{"formula": "amorphous InGaZnO₄ with a low mass density of 5.53 g cm⁻³", "case": "Ga atom (bonded to 4 O; 3.78 Å from the defect) at interstitial H (charge +1; as a hydroxyl; nearest metals In at 2.6 Å, In at 2.6 Å, Zn at 2.8 Å, Ga at 3.0 Å and Ga at 3.0 Å)", "xc": "LAK on r2SCAN geometries", "remark": "such values missed their lab check; a learned potential made the glass", "⁷¹Ga QCC (C_Q) [MHz]": -24.7}